Calculations on RuO4 (space group C2/c) (-2% biaxial strain in the (001) plane) with rev-vdW-DF2 yield a strain energy of 1.777 meV/atom and a ⟨σ_∥⟩ (tension positive) of -0.665 GPa.
Calculations on the magnesium mercury zinc selenide Mg3HgZn4Se8 (space group P3m1, No. 156) ((0001)-plane biaxial strain: -1%) with DFT-PBEsol yield a strain energy of 1.627 meV/atom and a ⟨σ_∥⟩ (tension positive) of -0.993 GPa.
Calculations on the gold silicide AuSi2 (space group Pbca, No. 61) ([100], [001] shear strain component = +3%) with DFT-PBEsol yield a strain energy of 2.461 meV/atom and a shear stress σ_s of 1.524 GPa.
Calculations on the zirconium vanadium nitride ZrVN2 (space group P3m1, No. 156) (+2% (0001) biaxial strain, out-of-plane dimension fixed) with MACE-MPA-0 (machine-learned potential) yield a strain energy of 12.83 meV/atom and a ⟨σ_∥⟩ (tension positive) of 9.443 GPa.
Calculations on an atomically thin sheet of S1 Se3 Sn1 Zr1 (in-plane uniaxial ε = +2%, ⊥ shortest lattice translation, other dimensions kept constant) with DFT (r2SCAN) yield a strain energy of 0.685 meV/atom and a uniaxial membrane stress (negative in compression) of 0.388 N/m.
With PET-MAD-S 1.6 (machine-learned potential), we obtain for Pd2Pt6Si (space group Immm) (-1.5% uniaxial strain along [010]) a strain energy of 1.389 meV/atom and a uniaxial stress (tension positive) of -2.124 GPa.
With DFT-PBEsol, we obtain for C2 Ge13 Si1 (space group Cm, No. 8) (-2% [001] uniaxial strain) a strain energy of 3.452 meV/atom and a uniaxial stress (tension positive) of -2.873 GPa.
With DFT-PBEsol, we obtain for Cd3ZnS2Te2 (space group R3m) (+1% biaxial strain in the (0001) plane) a strain energy of 1.550 meV/atom and a ⟨σ_∥⟩ (tension positive) of 0.890 GPa.
With SOGGA, we obtain for Ag2 Cd1 S2 Se1 Sn1 Te1 (space group Cm, No. 8) (uniaxial [010] strain of +2.4%, laterally clamped) a strain energy of 3.103 meV/atom and a uniaxial stress (tension positive) of 1.663 GPa.
Calculations on the nickel palladium boride NiPd7B4 (space group Cm, No. 8) (-2.4% [001] uniaxial strain) with PET-MAD-S 1.6 (machine-learned potential) yield a strain energy of 4.251 meV/atom and a uniaxial stress (tension positive) of -4.485 GPa.
Calculations on rutile SnO2 (space group P42/mnm) (+3% biaxial strain in the (100) plane) with WC yield a strain energy of 15.22 meV/atom and a ⟨σ_∥⟩ (tension positive) of 6.405 GPa.
Calculations on F1 Nb1 O3 Tl2 (space group I4mm, No. 107) (-1.5% [100] uniaxial strain) with DFT-PBEsol yield a strain energy of 1.841 meV/atom and a uniaxial stress (tension positive) of -2.188 GPa.
Calculations on rhombohedral Sb2Te3 (space group R-3m) (+3.6% shear strain between [11-20] and [1-100]) with optPBE-vdW yield a strain energy of 3.425 meV/atom and a shear stress σ_s of 0.883 GPa.
Calculations on intermetallic MnGa2Al6 (space group P-62m, No. 189) (uniaxial [0001] strain of +2%, laterally clamped) with DFT-PBEsol yield a strain energy of 2.445 meV/atom and a uniaxial stress (tension positive) of 2.461 GPa.
With CHGNet 0.3.0 (machine-learned potential), we obtain for Ag1 Al1 Ge1 O4 (space group I-4, No. 82) ((001)-plane biaxial strain: +1.2%) a strain energy of 0.736 meV/atom and a ⟨σ_∥⟩ (tension positive) of 0.640 GPa.
With DFT-PBEsol, we obtain for SnGe4Se5 (space group Immm) (-2% uniaxial strain along [001]) a strain energy of 2.541 meV/atom and a uniaxial stress (tension positive) of -1.746 GPa.